DFT results

Within PBEsol, a neutral As vacancy in Sc2PAs (R-3m) (28-atom cell, from the pure elements) is found to have a formation energy of 2.8 eV.
Within r2SCAN, the Ti_Ni^{0} defect (site 1 of 3) in TiNi7 (P-6m2) (Ni-rich case, periodic cell with 24 atoms) is found to have a formation energy of -1.1 eV.